Computed values

| crystal | case | method | remark | result |
|---|---|---|---|---|
| gas-phase reaction CH3CH2OH + cyclo[NHSiH2NHSiH2] → CH3CH2OSiH2NHSiH2NH2 | second reactant: a molecular model of a silazane ring of two Si; surface modeled: silicon nitride | transition-state theory with Eckart tunneling on ωB97M-V//ωB97X-D3(BJ) | not checked against measurements; a structure keeps a stray imaginary mode | common logarithm of the limiting high-pressure reaction probability per collision at 100 °C -10.5; common logarithm of the limiting high-pressure reaction probability per collision at 200 °C -9.6; common logarithm of the limiting high-pressure reaction probability per collision at 300 °C -9.0; common logarithm of the limiting high-pressure reaction probability per collision at 400 °C -8.5 |
| amorphous HfO2 with 6.7 OH per nm² | reaction O-H* + Hf(NMe2)4 → O-Hf(NMe2)3* + HNMe2 (Hf(NMe2)4 = tetrakis(dimethylamido)hafnium) at a full inhibitor layer of butanethiol (bound by BuSH + OH* → C4H9S* + H2O; 3.3 per nm²), 1.19 nm² cell, gas at 10 Pa | transition-state theory on r2SCAN+rVV10 | not checked against measurements; no saddle was found; one patch of a glass that a learned potential made; the products lie above the transition state; with estimated vibrations | log10 of the reactive sticking coefficient at 250 °C -5.7 |
| clean W(110) surface | reaction TiCl4 → TiCl2* + Cl* + Cl* (in which further bonds part too), 1.13 nm² supercell, gas pressure 10 Pa | transition-state theory on optB88-vdW//r2SCAN+rVV10 | r2SCAN+rVV10 missed its lab check on sticking probabilities; an upper limit; no saddle was found | log10 of the reactive sticking coefficient at 250 °C 0.0 |
| hydroxylated monoclinic ZrO2(-111), with 4.5 bridging OH per nm² | reaction O-H* + MoO2Cl2 → O-MoO2Cl* + HCl at a full inhibitor layer of acetylacetone (enol) (bound by Hacac + OH* → C5H7O2* + H2O; 3.0 per nm²), less one molecule per cell,, 1.33 nm² cell, gas at 10 Pa | transition-state theory on optB88-vdW//r2SCAN+rVV10 | not checked against measurements; from a constrained structure, not a true saddle; the reference layer relaxed to a lower form; with estimated vibrations | log10 of the reactive sticking coefficient at 400 °C 0.0 |
| bare TiN(100) slab | reaction [C6H13S]* + MoO2Cl2 → Cl* + [C6H13S]MoO2Cl at a full inhibitor layer of hexanethiol (bound by HexSH → C6H13S* + ½ H2; 5.6 per nm²), 1.78 nm² supercell, gas pressure 10 Pa | transition-state theory on rev-vdW-DF2//r2SCAN+rVV10 | not checked against measurements; from a constrained structure, not a true saddle; the top may be a constrained point on the way into the layer; with estimated vibrations | log10 of the reactive sticking coefficient at 400 °C -20.1 |
| gas-phase reaction Al(CH3CH(CH3)O)(CH3)2 + Si(OH)(CH3)(OSiH3)2 → Al(OSi(CH3)(OSiH3)2)(CH3CH(CH3)O)(CH3) + CH4 | second reactant: a molecular model of a silanol beside a methyl; surface modeled: a low-k organosilicate | transition-state theory with Eckart tunneling on ωB97M-V//ωB97X-D3(BJ) | not checked against measurements; overstated, as the saddle lies below the reactants | common logarithm of the limiting high-pressure reaction probability per collision at 100 °C -4.0; common logarithm of the limiting high-pressure reaction probability per collision at 200 °C -5.1; common logarithm of the limiting high-pressure reaction probability per collision at 300 °C -5.8; common logarithm of the limiting high-pressure reaction probability per collision at 400 °C -6.2 |
| gas-phase ligand-exchange reaction WO2Cl2 + AlH3 → WH(O)2Cl + AlH2Cl | - | transition-state theory with Eckart tunneling on ωB97M-V//ωB97X-D3(BJ) | not checked against measurements; in ωB97M-V at 300 °C it's limited by collisions, so only an upper bound; overstated, as the saddle lies below the reactants | common logarithm of the limiting high-pressure reaction probability per collision at 100 °C 0.0; common logarithm of the limiting high-pressure reaction probability per collision at 200 °C 0.0; common logarithm of the limiting high-pressure reaction probability per collision at 300 °C 0.0; common logarithm of the limiting high-pressure reaction probability per collision at 400 °C 0.0 |
| gas-phase silylation reaction WOCl4 + SiH4 → WO(SiH3)Cl3 + HCl | - | transition-state theory with Eckart tunneling on ωB97M-V//ωB97X-D3(BJ) (ωB97X-V for some structures) | not checked against measurements | common logarithm of the limiting high-pressure reaction probability per collision at 100 °C -22.7; common logarithm of the limiting high-pressure reaction probability per collision at 200 °C -18.6; common logarithm of the limiting high-pressure reaction probability per collision at 300 °C -15.9; common logarithm of the limiting high-pressure reaction probability per collision at 400 °C -14.0 |
| gas-phase ligand-exchange reaction BCl3 + SiH2Cl2 → BHCl2 + SiHCl3 | - | transition-state theory with Eckart tunneling on ωB97M-V//ωB97X-D3(BJ) | not checked against measurements | common logarithm of the limiting high-pressure reaction probability per collision at 100 °C -18.6; common logarithm of the limiting high-pressure reaction probability per collision at 200 °C -15.8; common logarithm of the limiting high-pressure reaction probability per collision at 300 °C -13.9; common logarithm of the limiting high-pressure reaction probability per collision at 400 °C -12.6 |
| amorphous Si2N2O slab bearing NH2 (1.7 nm⁻²), OH (3.4 nm⁻²) and NH (3.4 nm⁻²) | reaction O-H* + Hf(NEtMe)4 → O-Hf(NEtMe)3* + HNEtMe (Hf(NEtMe)4 = tetrakis(ethylmethylamido)hafnium), 1.18 nm² supercell, gas pressure 10 Pa | transition-state theory on r2SCAN+rVV10 | this method missed its lab check on sticking probabilities; an upper limit; its edge-sharing tetrahedra may be unusually reactive; no saddle was found; one patch of a glass that a learned potential made; the slab has a lower form | log10 of the reactive sticking coefficient at 250 °C 0.0 |
| the gas-phase ligand exchange In(CH3)3 + SiH3N(CH3)2 → In(N(CH3)2)(CH3)2 + SiH3CH3 | - | transition-state theory with Eckart tunneling on ωB97M-V//ωB97X-D3(BJ) | not checked against measurements | common logarithm of the limiting high-pressure reaction probability per collision at 100 °C -16.2; common logarithm of the limiting high-pressure reaction probability per collision at 200 °C -14.3; common logarithm of the limiting high-pressure reaction probability per collision at 300 °C -13.1; common logarithm of the limiting high-pressure reaction probability per collision at 400 °C -12.1 |
| wurtzite-type CoO(0001) surface with a bridging OH coverage of 5.7 nm⁻² (model of the native oxide of Co) | reaction MoF6 → MoF5* + F*, 1.40 nm² supercell, gas pressure 10 Pa | transition-state theory on HSE06-D3(BJ)//r2SCAN+rVV10 | r2SCAN+rVV10 missed its lab check on sticking probabilities; a higher saddle may lie on the way; a lower path may exist; other bonds change too; the saddle may be that of another motion | log10 of the reactive sticking coefficient at 250 °C 0.0 |
| gas-phase ligand-exchange reaction SnCl4 + Al(CH3)3 → Sn(CH3)Cl3 + Al(CH3)2Cl | - | transition-state theory with Eckart tunneling on ωB97M-V//ωB97X-D3(BJ) | not checked against measurements; overstated, as the saddle lies below the reactants | common logarithm of the limiting high-pressure reaction probability per collision at 100 °C -4.8; common logarithm of the limiting high-pressure reaction probability per collision at 200 °C -4.9; common logarithm of the limiting high-pressure reaction probability per collision at 300 °C -5.0; common logarithm of the limiting high-pressure reaction probability per collision at 400 °C -5.0 |
| gas-phase reaction Ru(chd)(CO)2 + Si(NH2)(OSiH3)3 → RuH(NHSi(OSiH3)3)(chd)(CO)2 | second reactant: a molecular model of an amino group on oxide; surface modeled: silicon oxynitride; chd: 1,3-cyclohexadiene | transition-state theory with Eckart tunneling on ωB97M-V//ωB97X-D3(BJ) | not checked against measurements; the pair has a much lower bound form, so the molecule may stay on the site instead | common logarithm of the limiting high-pressure reaction probability per collision at 100 °C -15.6; common logarithm of the limiting high-pressure reaction probability per collision at 200 °C -14.1; common logarithm of the limiting high-pressure reaction probability per collision at 300 °C -13.1; common logarithm of the limiting high-pressure reaction probability per collision at 400 °C -12.4 |
| the gas-phase abstraction Mo(PhEt)2 + OH → Mo(cyclo[C(CHCH3)CHCHCHCHCH])(PhEt) + H2O | PhEt: ethylbenzene | transition-state theory with Eckart tunneling on ωB97M-V//ωB97X-D3(BJ) | not checked against measurements; in ωB97M-V at 300 °C it's limited by collisions, so only an upper bound; overstated, as the saddle lies below the reactants | common logarithm of the limiting high-pressure reaction probability per collision at 100 °C 0.0; common logarithm of the limiting high-pressure reaction probability per collision at 200 °C 0.0; common logarithm of the limiting high-pressure reaction probability per collision at 300 °C 0.0; common logarithm of the limiting high-pressure reaction probability per collision at 400 °C 0.0 |
| addition RuO4(g) + SiH2Cl2(g) → RuO3(SiH2ClO)Cl(g) | - | transition-state theory with Eckart tunneling on ωB97M-V//ωB97X-D3(BJ) | not checked against measurements; may be far slower at low pressure | common logarithm of the limiting high-pressure reaction probability per collision at 100 °C -21.2; common logarithm of the limiting high-pressure reaction probability per collision at 200 °C -17.7; common logarithm of the limiting high-pressure reaction probability per collision at 300 °C -15.3; common logarithm of the limiting high-pressure reaction probability per collision at 400 °C -13.7 |
| gas-phase silylation reaction AlH(CH3)2 + SiHCl3 → Al(SiCl3)(CH3)2 + H2 | - | transition-state theory with Eckart tunneling on ωB97M-V//ωB97X-D3(BJ) | not checked against measurements | common logarithm of the limiting high-pressure reaction probability per collision at 100 °C -19.0; common logarithm of the limiting high-pressure reaction probability per collision at 200 °C -16.2; common logarithm of the limiting high-pressure reaction probability per collision at 300 °C -14.4; common logarithm of the limiting high-pressure reaction probability per collision at 400 °C -13.0 |
| clean Mo(110) surface | reaction MoCl5 → MoCl4* + Cl* at a full inhibitor layer of benzotriazole (bound by benzotriazole → C6H5N3*; 2.0 per nm²), 1.54 nm² supercell, gas pressure 10 Pa | transition-state theory on rev-vdW-DF2//r2SCAN+rVV10 | not checked against measurements; an upper limit; the inhibitors move aside, over an unknown barrier; with estimated vibrations | log10 of the reactive sticking coefficient at 400 °C 0.0 |
| the gas-phase abstraction Mo(PhEt)2 + H → Mo(cyclo[C(CHCH3)CHCHCHCHCH])(PhEt) + H2 | PhEt: ethylbenzene | transition-state theory with Eckart tunneling on ωB97M-V//ωB97X-D3(BJ) | not checked against measurements | common logarithm of the limiting high-pressure reaction probability per collision at 100 °C -5.1; common logarithm of the limiting high-pressure reaction probability per collision at 200 °C -4.4; common logarithm of the limiting high-pressure reaction probability per collision at 300 °C -4.0; common logarithm of the limiting high-pressure reaction probability per collision at 400 °C -3.6 |
| gas-phase reaction Si(CH3)2(N(CH3)2)2 + SiH3OH → Si(CH3)2(OSiH3)(N(CH3)2) + HN(CH3)2 | second reactant: a molecular model of a lone silanol, in its smallest model; surface modeled: silica | transition-state theory with Eckart tunneling on ωB97M-V//ωB97X-D3(BJ) | not checked against measurements; part of the path wasn't followed, so the barrier may be higher | common logarithm of the limiting high-pressure reaction probability per collision at 100 °C -12.7; common logarithm of the limiting high-pressure reaction probability per collision at 200 °C -11.4; common logarithm of the limiting high-pressure reaction probability per collision at 300 °C -10.6; common logarithm of the limiting high-pressure reaction probability per collision at 400 °C -10.0 |
| gas-phase abstraction reaction of SiHCl3 with SiH3 to give SiHCl2 and SiH3Cl | - | transition-state theory with Eckart tunneling on ωB97M-V//ωB97X-D3(BJ) | - | common logarithm of the limiting high-pressure reaction probability per collision at 100 °C -15.3; common logarithm of the limiting high-pressure reaction probability per collision at 200 °C -12.9; common logarithm of the limiting high-pressure reaction probability per collision at 300 °C -11.4; common logarithm of the limiting high-pressure reaction probability per collision at 400 °C -10.3 |
| OH-terminated amorphous Al2O3 (7.2 OH nm⁻²) | reaction [C2H5O]* + MoCl5 → Cl* + [C2H5O]MoCl4 at a full inhibitor layer of ethanol (bound by EtOH + OH* → C2H5O* + H2O; 5.4 per nm²), less one molecule per cell,, 1.11 nm² supercell, gas pressure 10 Pa | transition-state theory on optB88-vdW//r2SCAN+rVV10 | not checked against measurements; no saddle was found; one patch of a glass that a learned potential made; the products lie above the transition state; the slab has a lower form; with estimated vibrations | log10 of the reactive sticking coefficient at 400 °C -1.5 |
| gas-phase reaction RuO4 + Si(NH2)(OSiH3)3 → RuO3(OSi(OSiH3)3)(NH2) | second reactant: a molecular model of an amino group on oxide; surface modeled: silicon oxynitride | transition-state theory with Eckart tunneling on ωB97M-V//ωB97X-D3(BJ) (ωB97X-V for some structures) | not checked against measurements; one step's saddle wasn't found in DFT | common logarithm of the limiting high-pressure reaction probability per collision at 100 °C -17.9; common logarithm of the limiting high-pressure reaction probability per collision at 200 °C -15.6; common logarithm of the limiting high-pressure reaction probability per collision at 300 °C -14.1; common logarithm of the limiting high-pressure reaction probability per collision at 400 °C -13.0 |
| gas-phase reaction Si(OCH3)3(CH2CH2CH3) + Si(CH3)(OSiH3)3 → Si(CH3)(OCH3)2(CH2CH2CH3) + Si(OCH3)(OSiH3)3 | second reactant: a molecular model of a methyl; surface modeled: a low-k organosilicate | transition-state theory with Eckart tunneling on ωB97M-V//ωB97X-D3(BJ) | not checked against measurements | common logarithm of the limiting high-pressure reaction probability per collision at 100 °C -38.1; common logarithm of the limiting high-pressure reaction probability per collision at 200 °C -32.0; common logarithm of the limiting high-pressure reaction probability per collision at 300 °C -28.0; common logarithm of the limiting high-pressure reaction probability per collision at 400 °C -25.1 |
| the gas-phase silylation MoOCl4 + SiH4 → MoO(SiH3)Cl3 + HCl | - | transition-state theory with Eckart tunneling on ωB97M-V//ωB97X-D3(BJ) (ωB97X-V for some structures) | not checked against measurements | common logarithm of the limiting high-pressure reaction probability per collision at 100 °C -20.5; common logarithm of the limiting high-pressure reaction probability per collision at 200 °C -17.0; common logarithm of the limiting high-pressure reaction probability per collision at 300 °C -14.6; common logarithm of the limiting high-pressure reaction probability per collision at 400 °C -12.9 |
| gas-phase silylation reaction InCl3 + SiH4 → In(SiH3)Cl2 + HCl | - | transition-state theory with Eckart tunneling on ωB97M-V//ωB97X-D3(BJ) | not checked against measurements | common logarithm of the limiting high-pressure reaction probability per collision at 100 °C -23.0; common logarithm of the limiting high-pressure reaction probability per collision at 200 °C -18.9; common logarithm of the limiting high-pressure reaction probability per collision at 300 °C -16.1; common logarithm of the limiting high-pressure reaction probability per collision at 400 °C -14.2 |
| gas-phase conversion of RhCl3 to Rh(NH2NH)Cl2 via protonolysis by N2H4 with release of HCl | - | transition-state theory with Eckart tunneling on ωB97M-V//ωB97X-D3(BJ) | this method missed its lab check on rates; in ωB97M-V at 300 °C it's limited by collisions, so only an upper bound; a ground state's spin is unsure; overstated, as the saddle lies below the reactants | common logarithm of the limiting high-pressure reaction probability per collision at 100 °C 0.0; common logarithm of the limiting high-pressure reaction probability per collision at 200 °C 0.0; common logarithm of the limiting high-pressure reaction probability per collision at 300 °C 0.0; common logarithm of the limiting high-pressure reaction probability per collision at 400 °C 0.0 |
| the gas-phase ligand exchange TaI5 + AlH3 → TaHI4 + AlH2I | - | transition-state theory with Eckart tunneling on ωB97M-V//ωB97X-D3(BJ) | not checked against measurements; in ωB97M-V at 300 °C it's limited by collisions, so only an upper bound; overstated, as the saddle lies below the reactants | common logarithm of the limiting high-pressure reaction probability per collision at 100 °C 0.0; common logarithm of the limiting high-pressure reaction probability per collision at 200 °C 0.0; common logarithm of the limiting high-pressure reaction probability per collision at 300 °C 0.0; common logarithm of the limiting high-pressure reaction probability per collision at 400 °C 0.0 |
| OH-terminated amorphous SiO2 (4.1 OH nm⁻²) | reaction Ru(PhEt)(Et-chd) → Ru(PhEt)* + Et-chd (Ru(PhEt)(Et-chd) = (1-ethyl-1,4-cyclohexadiene)(ethylbenzene)ruthenium) at a full inhibitor layer of acetic acid (bound by AcOH + OH* → C2H3O2* + H2O; 3.4 per nm²), less one molecule per cell,, 1.45 nm² supercell, gas pressure 10 Pa | transition-state theory on HSE06-D3(BJ)//r2SCAN+rVV10 | not checked against measurements; from a constrained structure, not a true saddle; one patch of a glass that a learned potential made; the constraint may raise the top; the slab has a lower form; the true top may be higher; with estimated vibrations | log10 of the reactive sticking coefficient at 250 °C -24.0 |
| the gas-phase silylation MoH2Cp2 + Si2H6 → MoH(SiH3)Cp2 + SiH4 | - | transition-state theory with Eckart tunneling on ωB97M-V//ωB97X-D3(BJ) | not checked against measurements; a lower saddle may exist | common logarithm of the limiting high-pressure reaction probability per collision at 100 °C -31.2; common logarithm of the limiting high-pressure reaction probability per collision at 200 °C -25.7; common logarithm of the limiting high-pressure reaction probability per collision at 300 °C -22.0; common logarithm of the limiting high-pressure reaction probability per collision at 400 °C -19.5 |
| gas-phase ligand-exchange reaction WF6 + AlH(CH3)2 → WHF5 + Al(CH3)2F | - | transition-state theory with Eckart tunneling on ωB97M-V//ωB97X-D3(BJ) | not checked against measurements; overstated, as the saddle lies below the reactants | common logarithm of the limiting high-pressure reaction probability per collision at 100 °C -5.2; common logarithm of the limiting high-pressure reaction probability per collision at 200 °C -5.1; common logarithm of the limiting high-pressure reaction probability per collision at 300 °C -5.0; common logarithm of the limiting high-pressure reaction probability per collision at 400 °C -4.9 |
| amorphous WO3 with 4.1 OH per nm² (a model of tungsten's native oxide) | reaction C2H3O2* + H2O → AcOH + OH* at a full inhibitor layer of acetic acid (bound by AcOH + OH* → C2H3O2* + H2O; 3.4 per nm²), 1.46 nm² cell, gas at 10 Pa | transition-state theory on optB88-vdW//r2SCAN+rVV10 | r2SCAN+rVV10 missed its lab check on layers' densities and losses; a higher saddle may lie on the way; one patch of a glass that a learned potential made | log10 of the reactive sticking coefficient at 250 °C -13.4 |